{"compound": "amorphous SiO2 with 4.1 OH per nm²", "system": "reaction O-[C3H9Si]* + HfCl4 → O-HfCl3* + [C3H9Si]Cl at a full inhibitor layer of (dimethylamino)trimethylsilane (bound by SiMe3(NMe2) + H* → SiC3H9* + C2H7N; 2.8 per nm²), less one molecule per cell,, 1.45 nm² cell", "method": "rev-vdW-DF2//r2SCAN+rVV10", "remark": "not checked against measurements; one patch of a glass that a learned potential made; the slab has a lower form", "transition-state energy relative to the separated reactants [eV]": 0.90, "surface reaction barrier starting from the adsorbed state [eV]": 1.57, "adsorbed-product state energy with respect to the isolated reactants [eV]": -0.47, "ΔE_r for non-interacting reactants going to non-interacting products [eV]": -0.12}
{"compound": "amorphous InGaZnO4 of low density (4.75 g/cm³)", "system": "O atom (bonded to 1 Ga and 2 Zn; 2.68 Å from the defect) at an O vacancy holding one H (charge -1; as H on metal; the missing O was bonded to 3 In; nearest metals In at 1.6 Å, In at 1.9 Å, In at 2.1 Å, Zn at 3.0 Å and Zn at 3.3 Å)", "method": "HSE06 on r2SCAN geometries", "remark": "such values missed their lab check; a learned potential made the glass; it may ionize in a larger cell; metals trap two of the electrons, and in HSE06 such forms are almost never as stable as charge +1; the sign means little, as η is near 1", "¹⁷O quadrupolar coupling constant C_Q [MHz]": 4.78}
{"compound": "monoclinic hafnium oxide", "space_group": "P2₁/c", "system": "complex of an In-on-Hf substitution and a N-on-O substitution, charge +4, at a 3-fold site of O, C1 symmetry, local vibrational mode: the highest of 3, mainly a stretch of O-N", "method": "DFT-r2SCAN", "remark": "the structure may be metastable in r2SCAN", "KE(defect N)/KE(mode)": 0.57, "fraction of the mode's kinetic energy on one O atom 1.25 Å from the defect N atom": 0.41}
{"compound": "CHCCHCCCHCHO* + O* → CHCCHCCCHCO* + OH* step on the (10-11) surface of Ru", "method": "rev-vdW-DF2", "remark": "not checked against measurements", "Δ_rE for separately adsorbed species [eV]": -0.02}
{"compound": "lone Co adatom on H/Si(111) with every first-layer Si atom bearing one H", "method": "HSE06+D3(BJ)//r2SCAN+rVV10", "remark": "the same calculation in r2SCAN+rVV10 missed its lab check on metal adatoms; the adatom is metastable, as it's lower once it enters or rearranges the surface; it lies within the top layers, so is no ordinary adatom", "adsorption energy referenced to the isolated gas-phase atom (negative if bound) [eV]": -2.126}
{"compound": "uncovered (110) face of molybdenum", "system": "Br atom (bonded to 3 Mo of the surface) of reacted HBr (split into Br (on Mo) and H (on Mo)), coverage 0.89 × 10¹⁴ cm⁻²", "method": "PBEsol ΔSCF on r2SCAN+rVV10 geometries", "remark": "not checked against measurements; other products may be lower", "ΔBE(Br 3d5/2) vs. Br bonded to H in HBr(g) (adsorbate-free surface work function Φ added) [eV]": -2.87}